Calculated properties

At the r²SCAN ΔSCF on r²SCAN+rVV10 geometries level, a surface Cu atom (bonded to H and 9 Cu; level with the adsorbate-free surface's top heavy atom; one of 2 alike) beside the adsorbed product of the step C5H5* → C5H4* + H* (earlier: Cp is adsorbed alone) on bare Cu(111) surface (surface concentration Γ = 1.14 nm⁻²) (remark: its lab check passed, but had no case like this; the product may have lower forms) shows an E$_{B}$(Cu 2p3/2) (E$_{F}$ = 0, calibrated to one experimental line) of 932.72 eV, a Cu 2p3/2 relative binding energy (substrate line set to zero) of -0.08 eV, an initial-state component of the Cu 2p3/2 binding energy shift with respect to the substrate line of -0.16 eV and a ΔBE_final(Cu 2p3/2) vs. substrate peak of 0.08 eV.